Crystal, System, Theory, Remark, Result
"CH₃C/TiSi₂(021) adsorption system (C49 phase, Si outermost layer, axes ordered a < c < b)", -, rev-vdW-DF2, -, q_ads (Bader) -1.73 e; Δφ on adsorption at 1.36 nm² per adsorbate -0.24 eV; highest harmonic vibrational frequency of the adsorbate 2989 cm-1
CoCp adsorbed on Si-terminated CoSi2(111) precovered with 16.1 Si per nm², 1.12 nm² cell, rev-vdW-DF2, -, "q_ads (Bader) -0.06 e; work function change upon adsorption, ΔΦ -1.03 eV; highest harmonic vibrational frequency of the adsorbate 3144 cm-1"
atomic O adsorbed on Ir(211), -, rev-vdW-DF2, -, q_ads (Bader) -0.75 e; Δφ on adsorption at 1.09 nm² per adsorbate 0.17 eV; highest harmonic vibrational frequency of the adsorbate 551 cm-1
Zn(Me-amd) adsorbed on Rh(111), "Me-amd: N,N'-dimethylacetamidinate", rev-vdW-DF2, -, q_ads (Bader) 0.12 e; Δφ on adsorption at 1.01 nm² per adsorbate -1.63 eV; highest harmonic vibrational frequency of the adsorbate 3079 cm-1
TaCl₂(ads) on Al₃Ta(110) with Al termination, -, rev-vdW-DF2, -, q_ads (Bader) -0.47 e; Δφ on adsorption at 1.4 nm² per adsorbate 0.61 eV; highest harmonic vibrational frequency of the adsorbate 327 cm-1
oxygen atom adsorbed on the clean (100) facet of TiC, coverage 0.82 per nm², r2SCAN+rVV10, -, adsorbate net charge from Bader analysis -1.16 e; adsorption-induced work function change 0.08 eV; magnitude of the net Hirshfeld spin moment on the adsorbate 0.00 μB
"CpH adsorbed on Ru(0001), with a full layer of H in fcc hollows", "coverage 0.99 per nm², intact", r2SCAN+rVV10, -, adsorbate net charge from Bader analysis 0.06 e; adsorption-induced work function change -0.37 eV
H₂O adsorbed on an isolated graphene sheet, "coverage 0.77 per nm², intact", r2SCAN+rVV10, -, adsorbate net charge from Bader analysis -0.01 e; adsorption-induced work function change -0.01 eV
Co(cyclo[CCHCHCHCH]) adsorbed on Co(0001), -, rev-vdW-DF2, -, q_ads (Bader) -0.46 e; Δφ on adsorption at 0.85 nm² per adsorbate -0.88 eV; highest harmonic vibrational frequency of the adsorbate 3090 cm-1
"Ta(NMe2)5 adsorbed on Si(110), with one H on each top Si atom", "coverage 0.80 per nm², intact", r2SCAN+rVV10, -, adsorbate net charge from Bader analysis -0.01 e; vacuum energy level shift on adsorption -0.36 eV
SiClN(C(CH₃)(NCH(CH₃)₂))(CH(CH₃)₂) adsorbed on the mixed Ni/Si termination of NiSi(111), -, rev-vdW-DF2, the surface itself rearranges, q_ads (Bader) -1.23 e; Δφ on adsorption at 1.54 nm² per adsorbate -0.57 eV; highest harmonic vibrational frequency of the adsorbate 3050 cm-1
SiMe2(NMe2)2 adsorbed on bare β-Mo2N(001), "coverage 0.69 per nm², intact", r2SCAN+rVV10, "the surface is metastable, as it has a lower form", adsorbate net charge from Bader analysis -0.09 e; adsorption-induced work function change -1.15 eV
H₂O adsorption on isolated single-layer h-BN without a substrate, "coverage 0.74 per nm², intact", r2SCAN+rVV10, -, adsorbate net charge from Bader analysis -0.02 e; vacuum energy level shift on adsorption 0.05 eV
(CH3)3CN adsorbed on N-terminated ε-TaN(10-11), -, rev-vdW-DF2, -, q_ads (Bader) -1.02 e; Δφ on adsorption at 1.12 nm² per adsorbate -0.48 eV; highest harmonic vibrational frequency of the adsorbate 3023 cm-1
Ti(C₂H₅)Cl₃ adsorbate on γ-phase TiAl(110) with Al termination, -, rev-vdW-DF2, -, q_ads (Bader) -1.77 e; Δφ on adsorption at 1.37 nm² per adsorbate 0.17 eV; highest harmonic vibrational frequency of the adsorbate 3002 cm-1
WCl₅ on clean Mo(110), "coverage 0.89 per nm², intact", r2SCAN+rVV10, "at best metastable, as a reacted form is lower in r2SCAN+rVV10", adsorbate net charge from Bader analysis -1.69 e; adsorption-induced work function change 0.69 eV; magnitude of the net Hirshfeld spin moment on the adsorbate 0.67 μB
atomic carbon adsorbed on the Si-terminated (210) surface of HfSi (b < c < a setting), -, rev-vdW-DF2, the surface itself rearranges, q_ads (Bader) -2.25 e; Δφ on adsorption at 1.07 nm² per adsorbate -0.01 eV; highest harmonic vibrational frequency of the adsorbate 830 cm-1
CH₂C(ads) on Mo₅Si₃(110) with Si termination, -, rev-vdW-DF2, -, q_ads (Bader) -1.64 e; Δφ on adsorption at 1.01 nm² per adsorbate -0.19 eV; highest harmonic vibrational frequency of the adsorbate 3085 cm-1
CH3CH2CHC adsorbed on Al/Ir-terminated IrAl(110), -, rev-vdW-DF2, -, q_ads (Bader) -0.67 e; Δφ on adsorption at 1.02 nm² per adsorbate -0.53 eV; highest harmonic vibrational frequency of the adsorbate 3012 cm-1
Ru(CH3NC(CH3)NCH2)(Me-amd) adsorbed on Ru/Si-terminated CsCl-type RuSi(110), "Me-amd: N,N'-dimethylacetamidinate", rev-vdW-DF2, -, q_ads (Bader) -0.84 e; Δφ on adsorption at 1.7 nm² per adsorbate -1.56 eV; highest harmonic vibrational frequency of the adsorbate 3056 cm-1
"SiH₄/α-Al₂O₃(11̄02) adsorption system, bare surface", "coverage 0.82 per nm², intact", r2SCAN+rVV10, -, adsorbate net charge from Bader analysis 0.03 e; vacuum energy level shift on adsorption 0.19 eV
CH3C(N)NCO adsorbed on Cu(111), -, rev-vdW-DF2, -, q_ads (Bader) -0.52 e; Δφ on adsorption at 0.9 nm² per adsorbate -0.61 eV; highest harmonic vibrational frequency of the adsorbate 3039 cm-1
C₂H₅ on Al-terminated RuAl(100) with 9.3 preadsorbed Al atoms per nm², 1.07 nm² cell, rev-vdW-DF2, -, "q_ads (Bader) -0.69 e; work function change upon adsorption, ΔΦ -0.04 eV; highest harmonic vibrational frequency of the adsorbate 2964 cm-1"
"MeCHO adsorbed on TiN(111), with a full layer of O in the places of the next N, and H on one O in three", "coverage 1.08 per nm², intact", r2SCAN+rVV10, an idealized termination, adsorbate net charge from Bader analysis 0.01 e; adsorption-induced work function change -0.16 eV
SiH₂OH(ads) on W(110), -, rev-vdW-DF2, -, q_ads (Bader) -0.49 e; Δφ on adsorption at 1.14 nm² per adsorbate -0.15 eV; highest harmonic vibrational frequency of the adsorbate 3718 cm-1
freestanding MoS₂ monolayer with adsorbed MoOCl₄, "coverage 0.72 per nm², intact", r2SCAN+rVV10, "the gap nearly closes, so it's sensitive to the cell and method", adsorbate net charge from Bader analysis -0.03 e; vacuum energy level shift on adsorption 0.10 eV
CNC(CH₂)NC(ads) on CoSi(100) with Co/Si termination, -, rev-vdW-DF2, -, q_ads (Bader) -0.46 e; Δφ on adsorption at 1.17 nm² per adsorbate -0.38 eV; highest harmonic vibrational frequency of the adsorbate 3202 cm-1
"dicobalt hexacarbonyl tert-butylacetylene adsorbed on bare Ge(100), with buckled dimers (p(2×2))", "coverage 0.78 per nm², intact", r2SCAN+rVV10, "partly dissociated, with a bond stretched by over 18%", adsorbate net charge from Bader analysis -0.54 e; vacuum energy level shift on adsorption 0.04 eV
HBr on β-Si₃N₄(0001) with surface coverages of 6.0 OH/nm² and 6.0 NH/nm², "coverage 0.67 per nm², intact", r2SCAN+rVV10, "the surface is metastable, as it has a lower form", adsorbate net charge from Bader analysis -0.02 e; vacuum energy level shift on adsorption 0.06 eV
"atomic O adsorbed on fluorinated monoclinic HfO2(001), with 7.6 bridging F per nm²", coverage 0.95 per nm², r2SCAN+rVV10, "one of several forms of this termination; the surface is metastable, as it has a lower form", adsorbate net charge from Bader analysis -0.65 e; vacuum energy level shift on adsorption 0.01 eV; magnitude of the net Hirshfeld spin moment on the adsorbate 0.00 μB
CH₂CHCHC(ads) on RhAl(110) with Al/Rh termination, -, rev-vdW-DF2, -, q_ads (Bader) -0.91 e; Δφ on adsorption at 1.01 nm² per adsorbate -0.45 eV; highest harmonic vibrational frequency of the adsorbate 3119 cm-1
Hf(OMe)4 adsorbed on bare RuO2(110), "coverage 0.85 per nm², intact", r2SCAN+rVV10, the slab's magnetism is unchecked; the slab's magnetism is probably much exaggerated, adsorbate net charge from Bader analysis 0.38 e; adsorption-induced work function change -0.30 eV; magnitude of the net Hirshfeld spin moment on the adsorbate 0.15 μB